Computed values

* tetragonal lanthanum titanium iron oxide (La2TiFeO6) (P4/mmm, #123): revPBE magnetic moment per atom 0.18 μ_B/atom